r2SCAN-L run on ZrCu4Zn (space group F-43m), neutral Zr vacancy, 24-atom cell, from the pure elements (remark: doubtful: it includes the strain energy of another functional's geometry) finished: formation enthalpy = 2.21 eV
PET-OMat-S (machine-learned potential) run on TiCoSi (space group P21/m) finished: bulk modulus B_0 = 175 GPa
PET-OMat-S (machine-learned potential) run on In3Se4 (space group R-3m), Cu substituting for In (6-fold site), 1 in 12 (remark: doubtful: it includes the strain energy of another functional's geometry) finished: energy of substitution = 0.68 eV
r2SCAN run on Ni2AuSe3 (space group P-3m1), platinum replacing nickel (6-fold site), 1/12 substitution finished: average DOS within approximately ±0.4 eV of the Fermi level = 0.321 states/eV per atom
HSE06 run on Fe3B (space group Pnma) finished: theoretical band gap = 0.00 eV
PET-OMat-S (machine-learned potential) run on WMoIrAg (space group Pmma) finished: volume per atom = 15.6 Å3/atom
r2SCAN+SOC run on ScTi2Ru3 (space group P4/mmm), (110) surface, 8.7 Å thick finished: work function = 4.37 eV
r2SCAN run on geikielite (MgTiO3) (space group R-3), Mn substituting for Mg, 1 in 8 finished: net spin magnetisation per cell = 5 Bohr magnetons, largest single-site spin moment (m_max) = 4.210 Bohr magnetons
PET-OMat-S (machine-learned potential) run on Fe3Ir8 (space group C2/m), (100) surface, 4.1 Å thick finished: surface formation energy = 2.87 J/m²
HSE06 run on VSn2PtS7Te (space group Cm) finished: theoretical band gap = 0.00 eV
HSE06 run on Nb3V2W3 (space group Cmmm) finished: theoretical band gap = 0.00 eV
SevenNet-l3i5 (machine-learned potential) run on Pd2CuIn4 (space group R-3m), (10-11) surface, 10.9 Å thick finished: surface formation energy = 0.61 J/m²